DFT results

GLLB-SC predicts that SnGeS2 (space group Pmn21) (remark: doubtful: the k-points may have missed a band edge, or a crossing of bands) has a CBM effective mass of 0.27 mₑ. r²SCAN predicts that MgY2O4 (space group I4/mmm, No. 139) has a CBM effective mass of 0.52 mₑ. GLLB-SC gives Ruddlesden-Popper Sr2SnO4 (space group I4/mmm) a CBM effective mass of 0.42 mₑ. r²SCAN predicts that Sr2HfSnO6 (space group P4/m, No. 83) has a CBM effective mass of 0.48 mₑ. PBEsol+U predicts that NaCuO (space group I4/mmm, No. 139) ((100) biaxial strain, ε = -4.5%) has a CBM effective mass of 0.59 mₑ. r²SCAN gives SiSb2O7 (space group P63/m, No. 176) a CBM effective mass of 0.44 mₑ. GLLB-SC predicts that AgI (space group Fm-3m) has a CBM effective mass of 0.27 mₑ. When AgI (phase not stated) is measured, the electron mass is 0.53 m_e (weighted average over directions). r²SCAN predicts that γ-GaSe (space group R3m, No. 160) ((0001) biaxial strain, ε = -2%) (remark: doubtful) has a CBM effective mass of 0.33 mₑ. When unstrained GaSe (phase not stated) is measured, the electron mass is 1.6 m_e (along c). GGA-PBE gives a sheet of CdCl2 a CBM effective mass of 0.48 mₑ. rev-vdW-DF2 gives CrPS4 (space group C2/m, No. 12) a CBM effective mass of 1.08 mₑ. WC gives MgZnSe2 (space group Pmn21, No. 31) a CBM effective mass of 0.14 mₑ. GGA-PBE predicts that CdHgZn2S4 (space group P3m1, No. 156) (-3% biaxial strain parallel to (0001), zero out-of-plane strain) has a CBM effective mass of 0.11 mₑ. optB86b-vdW gives MgAl2SnO6 (space group R32) (at 4 GPa) a CBM effective mass of 0.34 mₑ. WC gives Al3P2As (space group P3m1, No. 156) a CBM effective mass of 0.32 mₑ. GGA-PBE predicts that As3Ga2AlN6 (space group Cm, No. 8) has a CBM effective mass of 0.42 mₑ. PBE+D3(BJ) predicts that WMoS2Se2 (space group Pm, No. 6) ((001) biaxial strain, ε = +1.5%) has a CBM effective mass of 0.69 mₑ.